DFT results

Experiment gives AgBiTe2 (phase not stated) a density of 8.14 g/cm³ (X-ray density). When AgBiTe2 in P63mc (NSP calculation) is calculated with r2SCAN+rVV10, the D_calc is 7.33 g cm⁻³ and the cohesive energy of the solid is 2.85 eV/atom.
When Sr2H3I in P-3m1 is calculated with r²SCAN, the D_calc is 4.25 g cm⁻³, the E_hull (compound itself excluded from the hull) is 2 meV per atom and the cohesive energy of the solid is 2.99 eV/atom.
We ran r²SCAN on Pt2Si3 in P63/mmc and found that its formation enthalpy is -0.54 eV/atom.
When AgSO4 in C2/c is calculated with r²SCAN, the maximum local moment m_max is 0.43 μ_B, the saturation magnetization is 0.00 T and the energy of the lowest non-ferromagnetic order relative to the ferromagnetic state is -45 meV per magnetic atom.
We ran r2SCAN+rVV10 fit to orders on Cs2CrI4 in Cmce and found that its magnon bandwidth from energy mapping is 175 meV and its Curie–Weiss temperature ΘCW from exchange parameters fitted to magnetic orderings is 675 K.
When Rb4PbO3 in Pbca is calculated with r2SCAN+rVV10, the bulk modulus K is 26 GPa.
We ran r2SCAN+U on KCoO2 in P4/nmm and found that its modulus of rigidity is 20 GPa and its Young's modulus is 56 GPa.
When Cu3Au-type TiIr3 is calculated with PBE, the D_calc is 17.83 g cm⁻³, the E_hull (compound itself excluded from the hull) is -182 meV per atom, the cohesive energy of the solid is 7.54 eV/atom and the N(EF) is 0.73 per eV per atom.
When PtRhTe2 in R3m is calculated with r2SCAN+rVV10, the D_calc is 10.21 g cm⁻³, the cohesive energy of the solid is 4.51 eV/atom and the N(EF) is 0.54 per eV per atom.
We ran r²SCAN on Ca2La4Bi3 in I4/mmm and found that its D_calc is 6.88 g cm⁻³, its E_hull (compound itself excluded from the hull) is 5 meV per atom, its cohesive energy of the solid is 3.89 eV/atom and its N(EF) is 0.70 per eV per atom.
We ran PBE on PrB2 in P6/mmm and found that its modulus of rigidity is 86 GPa and its Young's modulus is 212 GPa.
When LiLa2ScS5 in Cmc21 is calculated with PBE, the theoretical energy band gap is 0.84 eV.